adsorbate-free W(110), I atom (bonded to Hf, and to 3 W of the surface; one of 2 alike) of intact adsorbed HfI4, adsorbed at a surface density of 0.88 × 10¹⁴ per cm²; RPBE ΔSCF on r²SCAN+rVV10 geometries (remark: its lab check passed, but had no case like this; partly dissociated, with a bond stretched by over 18%); core-level I 3d5/2 binding energy (from the Fermi level, calibrated to one measured line) 620.51 eV
B at the symmetric (10$\bar{1}$3)[1$\bar{2}$10] tilt GB in Ru (hcp), interstitial site, solute coverage 1.5 atoms/nm²; r²SCAN + Landauer transport (remark: this method missed its lab check on pure metals' clean boundaries; may not be converged); specific resistance added to the clean boundary's 0.012 fΩ m²; specific resistance 0.331 fΩ m²; mean electron reflection probability 36.8 %; Landauer conductance per area 1.113 ×10¹⁵ S/m²
atomic Br coadsorbed with 8.9 preadsorbed C atoms per nm² on Mo(110), slab area 1.12 × 10⁻¹⁴ cm² per cell; r²SCAN+rVV10//rev-vdW-DF2 (remark: the same calculation in rev-vdW-DF2 missed its lab check on clean surfaces; the surface itself rearranges; the layer rearranges into a lower form than its reference; the layer has a lower arrangement that the search missed; may include a further rebuilding of the surface); adsorption energy (negative if bound) -4.34 eV; change in adsorption energy from the clean surface (positive if weaker) -0.11 eV
amorphous In-Ga-Zn-O (In:Ga:Zn = 1:3:2), O atom (bonded to 1 In and 2 Ga at 1.85 to 2.22 Å), defect-free, melt-quenched sample 7; HSE06 on r²SCAN geometries (remark: such values missed their lab check; a learned potential made the glass); quadrupole coupling C_Q of ¹⁷O 3.21 MHz
wurtzite GaN with B on 20.8% of the cation sites, stress-free, one quasi-random Ga38B10N48 cell, single domain; DFT (PBEsol) (remark: the same calculation in r2SCAN+rVV10 missed its lab check; functionals disagree widely); piezoelectric constant d33 0.0 pm/V; piezoelectric constant d33,f of a clamped film (along c) -0.44 pm/V
Sc-doped wurtzite GaN with Sc on 25% of cation sites, σ = 0, single SQS configuration, Ga$_{36}$Sc$_{12}$N$_{48}$; r²SCAN+rVV10; mean Bader charge of Ga 1.65 e; mean Bader charge of Sc 1.90 e; mean Bader charge of N -1.71 e
gas-phase reaction C6H5NH2 + cyclo[NHSiH2NHSiH2] → C6H5NHSiH2NHSiH2NH2, second reactant: a molecular model of a silazane ring of two Si; surface modeled: silicon nitride; ωB97M-V//ωB97X-D3(BJ) (remark: not checked against measurements; a structure keeps a stray imaginary mode); reaction enthalpy at 298 K -102.4 kJ/mol; Gibbs energy of reaction at 100 °C and 1 bar -43.6 kJ/mol; Gibbs energy of reaction at 200 °C and 1 bar -26.8 kJ/mol; Gibbs energy of reaction at 300 °C and 1 bar -10.1 kJ/mol; Gibbs energy of reaction at 400 °C and 1 bar 6.6 kJ/mol
H_i close to the Si(001)–Si$_{4}$O$_{5}$N$_{2}$ boundary, 0.5 Å from interface 2 into the Si, q = +1: bonded to 1 N, q = -1: bonded to 1 Si; TASK (remark: one site in one model; its depth differs with its charge; the same calculation in HSE06 missed its lab check); transition level above valence band of Si (+1/-1) 0.75 eV